W3GeSi5, (110) film, about 9 Å thick, with Pd for the outermost Ge by r²SCAN => work function Φ 4.51 eV
trigonal K2RuF6 in #164, neutral interstitial O, supercell size: 27 atoms by r²SCAN (remark: doubtful: the cells may be in different spin or electronic states, so their differences needn't come from the stated change) => DOS near E$_{F}$ (about ±0.4 eV) 0.231 states/eV per atom
Cr$_{3}$N$_{2}$(0001) slab in R-3c, 9.4 Å slab by vdW-DF-C09 => work function Φ 5.71 eV
ZrBrCl in P2$_{1}$/m by PET-OMat-S+D3(BJ) (machine-learned potential) => lowest zone-center optical phonon frequency (negative if imaginary) 107.4 1/cm
Ca$_{4}$Al$_{6}$O$_{13}$ in I-43m, calcium-site niobium, 1-in-8 replacement by r²SCAN => lattice parameter a 8.762 angstrom, average distance from the impurity site to the 4 nearest atoms 2.207 angstrom, atomic volume change ΔΩ/Ω$_{0}$ -1.123 %
Ga$_{3}$Al$_{3}$PSb$_{5}$ in Pmm2, antimony-site arsenic (site 4 of 5), 1-in-10 replacement by HSE06 (remark: doubtful: it includes the strain energy of another functional's geometry) => substitution energy -0.46 eV
BaAu2ZnIn in I-4m2 by vdW-DF-cx (remark: doubtful: it includes the strain energy of another functional's geometry) => formation energy -0.48 eV atom⁻¹
ordered SnS$_{1.2}$Se$_{0.8}$ in C2/m by HSE06+D3 => volume 24.8 A^3/atom
GeHfO$_{3}$(11-20) slab in R3m, 5.8 Å slab by r²SCAN => calculated direct gap E$_{g}$,dir 3.886 eV
Mg6GaO8 in Fm-3m, neutral Mg vacancy, 30-atom cell by PBEsol => DOS near E$_{F}$ (about ±0.4 eV) 0.760 states/eV per atom
AgCu$_{6}$In in P-6m2, copper-site palladium (site 1 of 2), 1-in-18 replacement by HSE12 => DOS near E$_{F}$ (about ±0.4 eV) 0.200 states/eV per atom
ScPdSn in P-62c, neutral vacant tin site, pure-element reservoirs, 36-atom supercell by PET-MAD-S 1.6 (machine-learned potential) => formation enthalpy 2.26 eV